Computed values

Crystal & Symmetry & Case & Theory & Remark & Directionally averaged hole effective mass (harmonic mean) [mₑ] \\
\hline
ordered In$_{0.8}$Al$_{0.2}$P & R3m & +2% strain along [0001], no Poisson relaxation & vdW-DF-cx & - & 0.178 \\
ordered In$_{0.2}$Al$_{0.8}$N & R3m & - & LAK & - & 0.804 \\
Ba$_{3}$Ti$_{2}$PbO$_{9}$ & Amm2 & at a pressure of 8 GPa & mBJ & doubtful & 1.721 \\
Cs2Te3 & Cmc21 & - & PBE+D3(BJ) & - & 1.042 \\